{"formula": "lone Al ad-atom on Cu(100)", "xc": "transition-state theory on RPBE with r2SCAN+rVV10's prefactor", "remark": "the same calculation in r2SCAN+rVV10 missed its lab check on barriers", "single-path hopping rate in the most favourable direction at 25 °C [s⁻¹]": 50000, "single-path hopping rate in the most favourable direction at 100 °C [s⁻¹]": 2.1e+06, "single-path hopping rate in the most favourable direction at 250 °C [s⁻¹]": 1.5e+08, "single-path hopping rate in the most favourable direction at 400 °C [s⁻¹]": 1.6e+09}